Relaxed structures from a DFT study of the reaction RhF6* → RhF5* + F* on Si-terminated MnP-type RhSi(011) (axes b < a < c) precovered with 7.6 Cl per nm²

They can include metastable forms and reference structures, such as a clean host or a free molecule. Learned potentials proposed many of the starting structures, and made any amorphous part.

A slab (Cl12Rh48Si48), relaxed in rev-vdW-DF2 with the first 48 atoms held:
108
Lattice="13.2151 0 0 -5.5688 11.9845 0 0 0 25" pbc="T T F"
Si 12.645 1.027 6
Si 5.431 1.414 6
Si 7.949 4.023 6
Si 0.735 4.41 6
Si 3.253 7.019 6
Si 9.255 7.406 6
Si -1.443 10.016 6
Si 4.559 10.403 6
Rh 10.353 0.718 6.726
Rh 1.421 2.201 6.726
Rh 5.657 3.714 6.726
Rh 9.94 5.197 6.726
Rh 0.961 6.71 6.726
Rh 5.244 8.194 6.726
Rh -3.735 9.707 6.726
Rh 0.548 11.19 6.726
Rh 3.475 0.243 6.992
Rh 7.711 1.756 6.992
Rh -1.221 3.239 6.992
Rh 3.015 4.752 6.992
Rh 7.298 6.235 6.992
Rh -1.681 7.748 6.992
Rh 2.602 9.231 6.992
Rh 6.838 10.744 6.992
Si 3.701 2.543 7.718
Si 9.702 2.93 7.718
Si -0.995 5.539 7.718
Si 5.006 5.926 7.718
Si 7.524 8.535 7.718
Si 0.31 8.922 7.718
Si 2.828 11.531 7.718
Si -4.386 11.918 7.718
Si 0.161 2.173 8.795
Si 6.162 2.559 8.795
Si 8.68 5.169 8.795
Si 1.466 5.556 8.795
Si 3.984 8.165 8.795
Si -3.23 8.552 8.795
Si -0.712 11.161 8.795
Si 5.289 11.548 8.795
Rh 6.848 0.35 9.521
Rh 11.084 1.863 9.521
Rh 2.152 3.346 9.521
Rh 6.388 4.859 9.521
Rh -2.544 6.343 9.521
Rh 1.692 7.856 9.521
Rh 5.975 9.339 9.521
Rh -3.004 10.852 9.521
Rh 8.451 2.952 9.748
Rh 3.366 10.39 9.729
Rh 7.577 11.94 9.734
Rh 4.224 1.395 9.758
Rh -0.464 4.405 9.791
Rh 3.743 5.905 9.755
Rh 8.06 7.398 9.796
Rh -0.95 8.931 9.8
Si 9.091 0.728 10.486
Si 1.949 1.074 10.499
Si 4.401 3.712 10.517
Si 10.467 4.064 10.518
Si -0.298 6.723 10.495
Si 5.774 7.064 10.519
Si 8.229 9.721 10.483
Si 1.086 10.091 10.479
Si 5.671 0.459 11.646
Si 11.619 0.764 11.647
Si 0.959 3.405 11.601
Si 9.495 6.405 11.61
Si 2.333 6.828 11.605
Si -2.468 9.791 11.613
Si 6.956 3.79 11.654
Si 4.776 9.409 11.707
Rh 7.691 1.578 12.218
Rh 2.433 9.165 12.216
Rh 6.825 10.549 12.183
Rh 3.348 0.122 12.269
Rh -1.345 3.08 12.284
Rh 2.941 4.61 12.316
Rh 7.195 6.107 12.334
Rh 0.305 5.593 12.448
Rh -1.751 7.578 12.365
Rh 4.119 11.609 12.437
Rh 0.688 1.143 12.472
Rh 4.994 2.648 12.467
Rh 9.238 4.145 12.51
Rh 4.55 7.123 12.462
Rh 8.836 8.618 12.509
Rh -0.203 10.155 12.47
Si 0.557 7.967 13.016
Si 9.795 1.924 13.337
Si 2.746 2.266 13.292
Si 5.174 4.926 13.317
Si -1.907 5.224 13.348
Si 6.524 8.355 13.296
Si 1.864 11.321 13.288
Si -4.334 10.959 13.357
Cl -0.467 2.128 14.381
Cl 8.066 5.143 14.416
Cl 1.734 5.179 14.41
Cl -3.029 7.982 14.432
Cl -1.342 11.177 14.377
Cl 6.167 8.508 15.328
Cl 9.723 1.867 15.401
Cl 2.862 2.206 15.351
Cl 5.029 4.996 15.38
Cl -1.805 5.162 15.412
Cl -4.436 10.983 15.417
Cl 1.884 11.24 15.357
